{"formula": "gas-phase reaction AlH(CH3)F → Al(CH3) + HF", "xc": "transition-state theory on PBE0-D3(BJ) with Lindemann falloff", "remark": "the same calculation in ωB97M-V missed its lab check on main-group rates", "log10 of the rate constant in s⁻¹ (300 °C, in 100 Pa of N2)": -15.4}
{"formula": "free-standing (001)-cut membrane of rutile-structured TiO2 (P42/mnm) comprising 10 cationic layers", "case": "2×2 cell, with 2 NH3 taken up on each face per 84 Å² cell", "xc": "r2SCAN+rVV10", "energy change from the bare film (per NH3 taken up, negative if favorable) [eV]": -1.314}
{"formula": "V_O defect in amorphous In-Ga-Zn oxide, In/Ga/Zn = 1/3/6", "case": "mean over samples", "xc": "HSE06 (relaxed in HSE06)", "remark": "a learned potential made the glass; not checked against measurements", "long-range migration barrier from the deepest site (charge +2) [eV]": 1.53}
{"formula": "Co(MeCp)2 adsorbed on bare Cu(111)", "case": "coverage 1.14 per nm², intact", "xc": "r2SCAN+rVV10", "net Bader charge on the adsorbate [e]": 0.45, "work function change on adsorption [eV]": -2.55, "magnitude of the adsorbate's Hirshfeld spin moment [μB]": 0.33}
{"formula": "gaseous TiCl3(NCO)", "case": "name: trichloro(isocyanato)titanium", "xc": "ωB97M-V//ωB97X-D3(BJ)", "remark": "not checked against measurements", "vertical ionization energy [eV]": 11.40, "adiabatic ionization energy [eV]": 10.94, "vertical electron affinity [eV]": 2.45, "adiabatic electron affinity [eV]": 3.11, "anion vertical detachment energy [eV]": 3.65}
{"formula": "polar orthorhombic HfO2 doped with 6.25% La (cation-site basis) with both compensating (1.56%) and uncompensated (1.56%) vacancies on the O sites", "case": "stress-free, one quasi-random Hf30La2O62 cell", "xc": "r2SCAN+rVV10", "remark": "not checked against measurements", "lattice constant a [Å]": 5.257, "lattice constant b [Å]": 5.036, "lattice constant c [Å]": 5.083}
{"formula": "bare Mo(110)", "case": "Cl atom (bonded to Al) of intact adsorbed AlCl3, coverage 0.89 per nm²", "xc": "r2SCAN on r2SCAN+rVV10 geometries", "remark": "at best metastable, as a reacted form is lower; a charge-transfer final state, so the main line may lie higher", "Bader charge of Cl (with the core hole, counting its charge) [e]": -0.05, "adsorbate's gain of Bader electrons with the core hole (which overstates the charge transfer)": 0.76}
{"formula": "bare monoclinic HfO2(-111)", "case": "etch step HBr(g) → Br (on 1 Hf) + H (on 1 O) (HBr splitting its H-Br bond, starting over Hf and O), 1.31 nm² cell", "xc": "r2SCAN+rVV10", "remark": "not checked against measurements; no saddle was found", "activation barrier (from the start of the path) [eV]": 0.00}
{"formula": "amorphous InGaZnO4", "case": "O atom (bonded to 2 In, 1 Ga and 1 Zn; 3.68 Å from the defect) at interstitial H (charge -1; as H on metal; nearest metals Zn at 1.7 Å, Ga at 1.8 Å, Zn at 2.7 Å, Ga at 2.9 Å and Zn at 3.0 Å)", "xc": "r²SCAN", "remark": "such values missed their lab check; a learned potential made the glass; usually not the lowest form at this charge", "quadrupole coupling C_Q of ¹⁷O [MHz]": 3.42, "field-gradient asymmetry η": 0.39}
{"formula": "reaction step from Al(CH3)2* and RuF5* to Al(CH3)2F* and RuF4* on the Ru(0001) facet", "xc": "rev-vdW-DF2", "remark": "this method missed its lab check; only an estimate, as no saddle converged; a reactant or product has no intact minimum; the top lies below the separated reactants or products", "activation barrier from the separately adsorbed reactants [eV]": -0.28}
{"formula": "the reaction CH3N(CH2)NH2* → CH2N(CH2)NH2* + H* on Ir(111)", "xc": "rev-vdW-DF2", "C-H distance in the transition state (breaking bond) [Å]": 1.47, "magnitude of the transition state's imaginary frequency (rigid slab) [cm-1]": 795, "net Bader charge on the adsorbate in the transition state [e]": 0.16, "zero-point correction to the forward barrier [eV]": -0.14}
{"formula": "the gas-phase dissociative electron attachment e⁻ + SiH(NH2)3 → SiH(NH2)2⁻ + NH2", "xc": "r2SCAN-D4//ωB97X-D3(BJ)", "remark": "not checked against measurements", "thermochemical threshold energy at 0 K [eV]": 3.82}
{"formula": "the gas-phase reaction SF2 → SF + F", "xc": "a collision-limit estimate on r2SCAN-D4//PBE0-D3(BJ)", "remark": "not checked against measurements", "log10 of an upper bound on the high-pressure rate constant in s⁻¹ (200 °C)": -24.3, "log10 of an upper bound on the high-pressure rate constant in s⁻¹ (300 °C)": -17.2, "log10 of an upper bound on the high-pressure rate constant in s⁻¹ (400 °C)": -12.1}
{"formula": "one H2S molecule on free-standing pristine hexagonal bilayer SiO2", "case": "at the transition state for passing through", "xc": "r2SCAN+rVV10", "harmonic wavenumber of the guest with the sheet held still (highest mode) [cm-1]": 2738, "harmonic wavenumber of the guest with the sheet held still (2nd highest mode) [cm-1]": 2679, "harmonic wavenumber of the guest with the sheet held still (3rd highest mode) [cm-1]": 1204, "harmonic wavenumber of the guest with the sheet held still (4th highest mode) [cm-1]": 395, "harmonic wavenumber of the guest with the sheet held still (5th highest mode) [cm-1]": 383, "harmonic wavenumber of the guest with the sheet held still (6th highest mode) [cm-1]": 334}
{"formula": "cyclo[CH2CH2CH2CHCH]* → cyclo[CH2CH2CHCHCH]* + H* on Co(0001)", "xc": "optB88-vdW//rev-vdW-DF2", "remark": "not checked against measurements", "reaction energy (each species adsorbed separately) [eV]": -0.04}
{"formula": "InMe3 adsorbed on bare wurtzite ZnO(10-10)", "case": "coverage 0.75 per nm², reacted: split into InC2H6 (on O) and CH3 (on Zn), 1 In-C bond opened", "xc": "HSE06-D3//r2SCAN+rVV10", "remark": "not checked against measurements; other products may be lower", "reactive adsorption energy from the gas (negative if exothermic) [eV]": -1.94}
{"formula": "bixbyite In2O3", "case": "sodium replacing indium, charge -1, spin 1/2, on the In site with 6 O at a mean 2.18 Å, about C1 symmetry, nucleus: Na with 6 O at 2.29 to 2.48 Å, part of the defect, 2.48 Å from the atom with the most spin", "xc": "HSE06", "remark": "this charge is never the stable one; the isotropic part lacks core polarization", "isotropic ²³Na hyperfine coupling a [MHz]": -3.50, "axial ²³Na hyperfine coupling b (A∥ = a + 2b) [MHz]": 1.74}
{"formula": "aqueous complexation of [Al(H2O)6]³⁺ with the dianion C7H3NO4²⁻ yielding [Al(C7H3NO4)(H2O)3]⁺ plus 3 H2O", "case": "ligand, in any protonation state: dipicolinate", "xc": "r2SCAN-D4/SMD//B3LYP-D4 with 12 explicit outer waters", "remark": "the same calculation in ωB97M-V/SMD missed its lab check; the method's mean absolute error on like measurements is 1.9 log units; a structure keeps a stray imaginary mode", "log10 of the binding constant at 25 °C": 12.3}
{"formula": "tetragonal (P42/nmc) Hf0.5Zr0.5O2 with Gd on 6.25% of the cation sites and compensating vacancies on 1.56% of the O sites", "case": "clamped to the polar phase's (001) plane at +2% biaxial strain, in its own lowest orientation, one quasi-random Hf15Zr15Gd2O63 cell", "xc": "r2SCAN+rVV10", "remark": "the tetragonal cell is distorted, and is tetragonal only on average", "mean Bader charge of Gd [e]": 2.21, "mean Bader charge of Hf [e]": 2.71, "mean Bader charge of Zr [e]": 2.68, "mean Bader charge of O [e]": -1.35}
{"formula": "Zn–Au pair (neutral atoms, isolated)", "case": "lowest electronic state found", "xc": "scalar-relativistic r2SCAN", "highest occupied orbital energy (0.8 Å apart) [eV]": -4.18, "highest occupied orbital energy (0.9 Å apart) [eV]": -4.56, "highest occupied orbital energy (1 Å apart) [eV]": -4.54, "highest occupied orbital energy (1.1 Å apart) [eV]": -4.07, "highest occupied orbital energy (1.2 Å apart) [eV]": -3.93, "highest occupied orbital energy (1.3 Å apart) [eV]": -4.16}
{"formula": "SiMe3(NHSiMe3) adsorbed on amorphous Si2N2O with 1.7 NH2, 3.4 OH and 3.4 NH per nm²", "case": "coverage 0.85 per nm², intact", "xc": "r2SCAN+rVV10", "remark": "one small patch, and a learned potential made the glass; the surface is metastable, as it has a lower form", "net Bader charge on the adsorbate [e]": 0.03, "vacuum level shift on adsorption [eV]": -0.08}
{"formula": "W-for-Ru substitution in amorphous Ru72B28", "case": "mean over sites", "xc": "r²SCAN", "remark": "a learned potential made the glass", "Bader charge of W [e]": 1.01, "Bader volume of W [Å³]": 12.6, "magnetic moment of W [μB]": 0.0, "distance from W to its nearest atom [Å]": 2.30}
{"formula": "α-Ti3AlC2", "case": "(11-20) top surface, current along [1-100], single crystal with fully diffuse surfaces", "xc": "r2SCAN + a Boltzmann size-effect model", "remark": "not checked against measurements; its bulk resistivity comes from a calculation that missed its lab check", "thin-film resistivity at 295 K (5 nm thick) [μΩ cm]": 23.2, "thin-film resistivity at 295 K (10 nm thick) [μΩ cm]": 18.4, "thin-film resistivity at 295 K (20 nm thick) [μΩ cm]": 15.4}
{"formula": "gas-phase negative ion formation via e⁻ + RuF3Cl → RuF2Cl + F⁻", "xc": "ωB97M-V//ωB97X-D3(BJ)", "remark": "not checked against measurements; a ground state's spin is unsure", "thermochemical threshold energy at 0 K [eV]": -0.36}